indium gallium oxide (amorphous, 2 In per 1 Ga), In atom (bonded to 5 O; 3.89 Å from the defect) at an O vacancy holding one H (charge +1; as H on metal; the missing O was bonded to 1 In and 2 Ga; nearest metals In at 1.6 Å, Ga at 1.9 Å, Ga at 3.2 Å, In at 3.2 Å and Ga at 3.3 Å); r²SCAN (remark: such values missed their lab check, which had only other elements; a learned potential made the glass; includes a lasting rearrangement of the glass); ¹¹⁵In quadrupole coupling C_Q (eQV_zz/h): 136 MHz; η<sub>Q</sub>: 0.54
indium zinc oxide (amorphous, 2 In per 1 Zn), In atom (bonded to 5 O; 3.93 Å from the defect) at interstitial H (charge -1; as a hydroxyl; nearest metals In at 2.4 Å, In at 2.6 Å, Zn at 2.7 Å, Zn at 2.7 Å and In at 2.8 Å); r²SCAN (remark: such values missed their lab check, which had only other elements; a learned potential made the glass; it may ionize in a larger cell; metals trap two of the electrons, and in HSE06 such forms are almost never as stable as charge +1); ¹¹⁵In quadrupole coupling C_Q (eQV_zz/h): 188 MHz; η<sub>Q</sub>: 0.82
amorphous In-Zn oxide (In:Zn = 1:2), In atom (bonded to 6 O; 3.48 Å from the defect) at an O vacancy holding one H (charge +1; as H on metal; the missing O was bonded to 4 Zn; nearest metals Zn at 1.9 Å, Zn at 1.9 Å, Zn at 2.4 Å, Zn at 3.1 Å and Zn at 3.2 Å); r²SCAN (remark: such values missed their lab check, which had only other elements; a learned potential made the glass; the sign means little, as η is near 1); ¹¹⁵In quadrupole coupling C_Q (eQV_zz/h): -191 MHz; η<sub>Q</sub>: 0.90
amorphous In-Ga-Zn oxide (In:Ga:Zn = 3:1:1), In atom (bonded to 4 O; to 5 O without the defect; 2.29 Å from the defect) at interstitial H (charge -1; as a hydroxyl; nearest metals In at 2.3 Å, Zn at 2.3 Å, Zn at 2.6 Å, In at 2.7 Å and In at 2.8 Å); HSE06 on r²SCAN geometries (remark: such values missed their lab check, which had only other elements; a learned potential made the glass; it may ionize in a larger cell; metals trap two of the electrons, and in HSE06 such forms are almost never as stable as charge +1); ¹¹⁵In quadrupole coupling C_Q (eQV_zz/h): 412 MHz
In-Ga-Zn oxide (amorphous, 2:1:3 metal atomic ratio), In atom (bonded to 5 O at 2.02 to 2.31 Å), melt-quench model no. 7, without defects; r²SCAN with semicore states (remark: such values missed their lab check, which had only other elements; a learned potential made the glass); ¹¹⁵In quadrupole coupling C_Q (eQV_zz/h): -333 MHz
amorphous InGaZnO4, In atom (bonded to 6 O and 1 H; to 6 O without the defect; 2.08 Å from the defect) at an O vacancy with one H 4.2 Å away (charge -1; as H on metal; the missing O was bonded to 2 In, 1 Ga and 1 Zn; the metals nearest to the vacant site are In at 1.6 Å, In at 2.0 Å, Zn at 2.2 Å, Ga at 3.3 Å and Ga at 3.4 Å); HSE06 on r²SCAN geometries (remark: such values missed their lab check, which had only other elements; a learned potential made the glass; metals trap two of the electrons, and in HSE06 such forms are almost never as stable as charge +1); ¹¹⁵In quadrupole coupling C_Q (eQV_zz/h): -152 MHz
In-Ga-Zn oxide (amorphous, 3:2:1 metal atomic ratio), In atom (bonded to 4 O; 3.83 Å from the defect) at interstitial H (charge -1; as a hydroxyl; nearest metals Ga at 2.3 Å, Ga at 2.6 Å, Zn at 2.6 Å, Ga at 2.7 Å and In at 2.9 Å); LAK on r²SCAN geometries (remark: such values missed their lab check, which had only other elements; a learned potential made the glass; it may ionize in a larger cell; metals trap two of the electrons, and in HSE06 such forms are almost never as stable as charge +1); ¹¹⁵In quadrupole coupling C_Q (eQV_zz/h): -178 MHz
indium gallium oxide (amorphous, 1 In per 5 Ga), In atom (bonded to 6 O at 2.08 to 2.28 Å), melt-quench model no. 7, without defects; r²SCAN with semicore states (remark: such values missed their lab check, which had only other elements; a learned potential made the glass); ¹¹⁵In quadrupole coupling C_Q (eQV_zz/h): 115 MHz
In<sub>2</sub>O<sub>3</sub> with an amorphous structure, In atom (bonded to 5 O at 2.10 to 2.20 Å), melt-quench model no. 6, without defects; r²SCAN with semicore states (remark: such values missed their lab check, which had only other elements; a learned potential made the glass); ¹¹⁵In quadrupole coupling C_Q (eQV_zz/h): -200 MHz
In-Ga-Zn oxide (amorphous, 2:3:1 metal atomic ratio), In atom (bonded to 6 O at 2.08 to 2.37 Å), melt-quench model no. 6, without defects; LAK on r²SCAN geometries (remark: such values missed their lab check, which had only other elements; a learned potential made the glass); ¹¹⁵In quadrupole coupling C_Q (eQV_zz/h): -179 MHz
amorphous In-Ga-Zn oxide (In:Ga:Zn = 4:1:1), In atom (bonded to 6 O; 3.64 Å from the defect) at an O vacancy (charge +2; the missing O was bonded to 4 In; nearest metals In at 2.0 Å, In at 2.6 Å, In at 2.6 Å, In at 2.7 Å and In at 3.6 Å); HSE06 on r²SCAN geometries (remark: such values missed their lab check, which had only other elements; a learned potential made the glass; includes a lasting rearrangement of the glass); ¹¹⁵In quadrupole coupling C_Q (eQV_zz/h): 121 MHz
In-Ga-Zn oxide (amorphous, 1:3:6 metal atomic ratio), In atom (bonded to 5 O; 2.97 Å from the defect) at interstitial H (charge +1; as a hydroxyl; nearest metals Ga at 2.5 Å, Zn at 2.6 Å, In at 3.0 Å, Zn at 3.0 Å and Zn at 3.1 Å); LAK on r²SCAN geometries (remark: such values missed their lab check, which had only other elements; a learned potential made the glass); ¹¹⁵In quadrupole coupling C_Q (eQV_zz/h): 458 MHz
amorphous In-Ga-Zn oxide (In:Ga:Zn = 2:1:2), In atom (bonded to 5 O; to 4 O without the defect; 3.13 Å from the defect) at an O vacancy (charge +2; the missing O was bonded to 1 In, 1 Ga and 2 Zn; nearest metals Ga at 2.1 Å, Zn at 2.4 Å, In at 2.6 Å, Zn at 2.8 Å and In at 3.1 Å); HSE06 on r²SCAN geometries (remark: such values missed their lab check, which had only other elements; a learned potential made the glass; includes a lasting rearrangement of the glass); ¹¹⁵In quadrupole coupling C_Q (eQV_zz/h): 202 MHz
indium zinc oxide (amorphous, 1 In per 3 Zn), In atom (bonded to 5 O; 3.85 Å from the defect) at an O vacancy (charge 0; the missing O was bonded to 3 In and 1 Zn; nearest metals In at 1.8 Å, In at 2.0 Å, Zn at 2.5 Å, In at 2.7 Å and In at 3.5 Å); r²SCAN (remark: such values missed their lab check, which had only other elements; a learned potential made the glass; it may ionize in a larger cell); ¹¹⁵In quadrupole coupling C_Q (eQV_zz/h): 248 MHz; η<sub>Q</sub>: 0.67
In-Ga-Zn oxide (amorphous, 10:1:1 metal atomic ratio), In atom (bonded to 5 O; 3.43 Å from the defect) at an O vacancy (charge +2; the missing O was bonded to 2 In and 1 Zn; nearest metals Zn at 1.7 Å, In at 2.5 Å, In at 2.6 Å, In at 3.4 Å and In at 3.5 Å); LAK on r²SCAN geometries (remark: such values missed their lab check, which had only other elements; a learned potential made the glass); ¹¹⁵In quadrupole coupling C_Q (eQV_zz/h): 207 MHz
amorphous In-Zn oxide (In:Zn = 5:1), In atom (bonded to 5 O; to 6 O without the defect; 3.60 Å from the defect) at interstitial H (charge -1; as a hydroxyl; nearest metals In at 2.4 Å, Zn at 2.5 Å, In at 2.7 Å, In at 2.9 Å and In at 2.9 Å); r²SCAN (remark: such values missed their lab check, which had only other elements; a learned potential made the glass; it may ionize in a larger cell; metals trap two of the electrons, and in HSE06 such forms are almost never as stable as charge +1; the sign means little, as η is near 1); ¹¹⁵In quadrupole coupling C_Q (eQV_zz/h): 89 MHz; η<sub>Q</sub>: 0.90